First-principles data

formula, space group, theory, heat of formation [eV/atom]
SrMoAsO2, P4/mmm, SOGGA, -1.42